SrPd<sub>4</sub>Sn<sub>2</sub> (I4/mcm, tetragonal) / r2SCAN meta-GGA / bulk modulus K: 110 GPa
V<sub>6</sub>IrSb (Pm-3, cubic) / r2SCAN meta-GGA / bulk modulus K: 213 GPa